TiRh (space group P4/mmm) was studied in TM (remark: doubtful: the average over energy may be far from the value at the Fermi level itself, and can even change the other way), where its electronic density of states near the Fermi level (within about 0.2 eV) equals 1.221 states/eV per atom.

Within r2SCAN, AgCu2Bi4 (space group #166) (at 6 GPa) is found to have an electronic density of states near the Fermi level (within about 0.2 eV) of 0.416 states/eV per atom.

Within HSE06, Yb2PdAuSb2 (space group #115) is found to have an electronic density of states near the Fermi level (within about 0.2 eV) of 0.420 states/eV per atom.

face-centered cubic Ir was studied in r2SCAN, where its electronic density of states near the Fermi level (within about 0.2 eV) equals 0.894 states/eV per atom and its average Fermi velocity equals 8.023 10⁵ m/s.

Within LDA, Hf3Zr3CoBi2 (space group P-62m) is found to have an electronic density of states near the Fermi level (within about 0.2 eV) of 0.769 states/eV per atom.

Ca2Ni2GaSn3 (space group #8) (at 0.5 GPa) was studied in HSE06, where its electronic density of states near the Fermi level (within about 0.2 eV) equals 0.298 states/eV per atom.

Zr5Fe (space group C2/m) was studied in PBEsol, where its electronic density of states near the Fermi level (within about 0.2 eV) equals 1.168 states/eV per atom.

Within SCAN+rVV10, LaAg2Si2 (space group #139) is found to have an electronic density of states near the Fermi level (within about 0.2 eV) of 0.240 states/eV per atom.

Within vdW-DF3-opt1, La2Rh3Hg (space group #166) is found to have an electronic density of states near the Fermi level (within about 0.2 eV) of 0.697 states/eV per atom.

NbMnNi2 (space group #139) (on the lattice of MoMnNi2) was studied in OFR2, where its electronic density of states near the Fermi level (within about 0.2 eV) equals 0.658 states/eV per atom, its average Fermi velocity equals 3.799 10⁵ m/s, its electron spin polarization in an energy window around EF equals -39.22 % and its largest atomic spin magnetic moment equals 2.367 μ_B.

TiPtRu2Si4 (space group #6) (on the lattice of TiPtNi2Si4) was studied in LAK, where its electronic density of states near the Fermi level (within about 0.2 eV) equals 0.524 states/eV per atom.

Ag5Si (space group #38) (+3% uniaxial strain along [100]) was studied in PBEsol, where its electronic density of states near the Fermi level (within about 0.2 eV) equals 0.310 states/eV per atom, its strain-induced change in total energy equals 3.961 meV atom⁻¹ and its σ_uniaxial (tensile > 0) equals 2.703 GPa.

NbMoCr2N2 (space group #99) was studied in r2SCAN, where its electronic density of states near the Fermi level (within about 0.2 eV) equals 0.386 states/eV per atom.

Ba4SiGe3 (space group Cm) (+1.6% uniaxial strain along [010], other dimensions held) was studied in PBEsol, where its electronic density of states near the Fermi level (within about 0.2 eV) equals 0.347 states/eV per atom, its strain-induced change in total energy equals 1.559 meV atom⁻¹ and its σ_uniaxial (tensile > 0) equals 0.984 GPa.

MgSiN2 (space group #187) was studied in rev-vdW-DF2, where its electronic density of states near the Fermi level (within about 0.2 eV) equals 0.669 states/eV per atom and its average Fermi velocity equals 1.957 10⁵ m/s.

HfCo4Zn2Ge (space group P4/mmm) was studied in LDA, where its electronic density of states near the Fermi level (within about 0.2 eV) equals 0.416 states/eV per atom.

Within PBEsol, CoAgCu3 (space group R3m) (-2% biaxial strain in the (0001) plane) is found to have an electronic density of states near the Fermi level (within about 0.2 eV) of 0.562 states/eV per atom, an electron spin polarization in an energy window around EF of -44.80 %, a largest atomic spin magnetic moment of 1.532 μ_B, a strain-induced change in total energy of 11.31 meV atom⁻¹ and an average in-plane stress (tensile positive) of -7.426 GPa.

D1a WNi4 (-1.2% uniaxial strain along [110]) was studied in LDA, where its electronic density of states near the Fermi level (within about 0.2 eV) equals 0.930 states/eV per atom.

Within HSE06, Nb2CoAl3 (space group #166) is found to have an electronic density of states near the Fermi level (within about 0.2 eV) of 0.512 states/eV per atom.

Within r2SCAN, Tl5CuO2Te (space group #123) is found to have an electronic density of states near the Fermi level (within about 0.2 eV) of 0.303 states/eV per atom.

ScTaPt4Ga2 (space group #187) was studied in MS0, where its electronic density of states near the Fermi level (within about 0.2 eV) equals 0.421 states/eV per atom.

Within r2SCAN, BaRuGeO6 (space group #149) is found to have an electronic density of states near the Fermi level (within about 0.2 eV) of 0.402 states/eV per atom, an electron spin polarization in an energy window around EF of 99.44 % and a largest atomic spin magnetic moment of 1.424 μ_B.

Within HSE06, VNi4S4 (space group #121) (on the lattice of HfNi4S4) is found to have an electronic density of states near the Fermi level (within about 0.2 eV) of 0.606 states/eV per atom.

Within vdW-DF-cx, Y2Fe2In (space group Cmmm) (+1.6% biaxial strain in the (010) plane) is found to have an electronic density of states near the Fermi level (within about 0.2 eV) of 0.915 states/eV per atom.